[r²SCAN+rVV10] otherwise uncovered Si(001)-2×1 surface, one P atom buried just below the reacting site, reaction Cl* + H* → HCl(g) (recombinative desorption) at neighbouring atoms of two dimers in one row (Si-Cl and Si-H), surface cell area 2.36 nm²: zero-point vibrational contribution to the energy of reaction to the separated products = -0.08 eV
[transition-state theory on r²SCAN+rVV10] amorphous InGaZnO4 film surface with an areal OH density of 6.9/nm², reaction O-H* + Hf(NMe2)4 → O-Hf(NMe2)3* + HNMe2 (Hf(NMe2)4 = tetrakis(dimethylamido)hafnium), lateral cell area 1.16 nm², under 10 Pa of gas (remark: this method missed its lab check on sticking probabilities; a lower path may exist; a lower, reacted state exists; one patch of a glass that a learned potential made; the slab has a lower form): activation energy of the reaction from the adsorbed state, from the local Arrhenius slope at 250 °C = 0.77 eV, log10 of the pre-exponential factor for the reaction from the adsorbed state in s⁻¹ at 250 °C = 13.4, common logarithm of the forward reaction rate coefficient (per second, from the adsorbed state) at 250 °C = 6.0, log10 of the rate constant of the reverse reaction in s⁻¹ at 250 °C = 5.7, log10 of the reaction probability per surface collision at 250 °C = 0.0
[r²SCAN+rVV10//rev-vdW-DF2] surface reaction Al(CH3CH(CH2)CH3)2(ads) + TiF4(ads) → Al(CH3CH(CH2)CH3)2F(ads) + TiF3(ads) on Al-terminated Al3Ti(110) (remark: the same calculation in rev-vdW-DF2 missed its lab check; the barrier may be too low, as DFT didn't follow the whole path): Ea relative to separately adsorbed reactants = 1.21 eV
[ωB97M(2)//PBE0-D3(BJ)] the gas-phase reaction HfCp2Me2 → HfCp2Me + Me (remark: not checked against measurements): bond strength as the dissociation enthalpy at T = 298 K = 290.6 kJ mol⁻¹
[r²SCAN-D4//ωB97X-D3(BJ)] gas-phase dissociative ionization e⁻ + Si(SiMe3)Cl3 → Si(SiMe3)Cl2⁺ + Cl + 2 e⁻ (remark: not checked against measurements): thermodynamic threshold energy at 0 K = 11.34 eV
[harmonic transition-state theory on optB88-vdW//rev-vdW-DF2] SiH4* → SiH3* + H* on Si-terminated C54-TiSi2(111) with 17.6 Ti/nm² preadsorbed, 1.36 nm² surface supercell (remark: the same calculation in rev-vdW-DF2 missed its lab check on clean surfaces' barriers; the program warned about an electronic state; an adsorbed state may be short-lived; the saddle is mainly another motion than the bond's breaking): log₁₀(k_−1/s⁻¹), reverse step, per site with θ = 1 for each reacting adsorbate, T = 300 °C = -8.0
[r²SCAN+rVV10] MgCl2 surface with (10-14) orientation, reaction Mg(Me2amd)2* → Mg vacancy + Mg(Me2amd)2(g) (Me2amd = N,N'-dimethylacetamidinate) at a top Mg atom (originally bonded to 5 Cl), surface unit cell of 1.56 nm² (remark: not checked against measurements): energy change on desorption of the etch product = 3.06 eV
[r²SCAN+rVV10] clean W(110), reaction [C4H10O3P]H* + Hf(MeCp)2Me(OMe) → [C4H10O3P]Hf(MeCp)2(OMe)* + CH4 (Hf(MeCp)2Me(OMe) = methoxo(methyl)bis(methylcyclopentadienyl)hafnium) at a full inhibitor layer of butylphosphonic acid (bound by BuPO3H2 → PC4H10O3* + ½ H2; 5.4 per nm²), less one molecule per cell,, 1.48 nm² surface unit cell (remark: not checked against measurements; a spectator ligand has slipped on or left its metal; the reference layer relaxed to a lower form): reaction energy from the separated reactants to the adsorbed products = 0.47 eV, overall energy change of reaction from isolated reactants to isolated products = 0.35 eV
[HISS] H_i defect in amorphous In-Ga-Zn oxide, cation ratio In:Ga:Zn = 1:4:1, averaged over sites, Fermi level at EC, chemical potential from ½H2 (remark: a learned potential made the glass; not checked against measurements; some of its traps are shallow in r2SCAN, and may ionise in a larger cell): ΔEf (charge -1) = 0.07 eV
[r²SCAN+rVV10] bare Pt(111), C atom (in C9H9O3Ru; bonded to 2 H, C and Ru; C-C 1.44 Å, C-Ru 2.20 Å) of the adsorbed product of the step Ru(dmbd)(CO)3 → C9H9O3Ru* + H* (Ru(dmbd)(CO)3 dissociates at a C-H bond of one of the diene's methyls; dmbd = 2,3-dimethylbutadiene), coverage 0.94 per nm² (remark: the program warned about the relaxation's electronic state; the product may have lower forms): carbon–hydrogen bond length = 1.09 Å, vertical offset Δz from the highest non-H atom of the pre-adsorption surface = 3.3 Å
[RPBE//r²SCAN+rVV10] ZrO2(-111) (monoclinic, initially bare) after O → S substitution at 1.5 nm⁻², reaction O(surface) + 1/2 S2(g) → S(surface) + 1/2 O2(g), surface unit cell of 1.33 nm² (remark: not checked against measurements): mean reaction energy between zero coverage and this coverage = 1.38 eV
[ωB97M(2)//PBE0-D3(BJ)] gas-phase reaction In(iPr-amd)3 → In(iPr-amd)2 + iPr-amd, iPr-amd: N,N'-diisopropylacetamidinato (remark: not checked against measurements): bond strength as the dissociation enthalpy at T = 298 K = 352.8 kJ mol⁻¹
[r²SCAN + Boltzmann transport with a constant relaxation time] Li-Pd-Al compound LiPdAl2 in Fm-3m, at the r2SCAN equilibrium geometry (remark: this method missed its lab check on Hall coefficients for a constant mean free path): ordinary RH (295 K, B → 0) = 1.70 ×10⁻¹⁰ m³/C
[DFT (PBEsol)] interstitial C at the Σ5 (210)[001] symmetric tilt grain boundary in NiAl with the CsCl structure, 1 solute atom per 0.73 nm² (remark: not checked against measurements): minimum segregation energy over all sites, referenced to an interstitial site in bulk NiAl (negative = attractive) = -1.86 eV
[HSE06 on r²SCAN geometries] amorphous indium gallium zinc oxide with an atomic ratio of In:Ga:Zn = 1:1:4, O atom (bonded to 1 In and 3 Zn; 3.32 Å from the defect) at interstitial H (charge -1; as a hydroxyl; nearest metals Zn at 2.2 Å, Zn at 2.7 Å, In at 2.7 Å, Zn at 2.7 Å and Zn at 2.8 Å) (remark: such values missed their lab check; a learned potential made the glass; it may ionize in a larger cell; metals trap two of the electrons, and in HSE06 such forms are almost never as stable as charge +1): ¹⁷O quadrupole coupling C_Q (eQV_zz/h) = 2.95 MHz
[LC-ωPBE-D3(BJ)/SMD//B3LYP-D4 with no outer waters] aqueous conversion of [Bi(C6H5N3)(H2O)8]³⁺ (tricapped trigonal prismatic, singlet, ligand bound by 1 ring N, protonated at ring N) to [Bi(C6H5N3)(H2O)6]³⁺ (capped trigonal prismatic, singlet, ligand bound by 1 ring N, protonated at ring N), balanced by liquid water; ligand, in any protonation state: benzotriazole (remark: not checked against measurements): ΔG°(25 °C) = -5.1 kJ mol⁻¹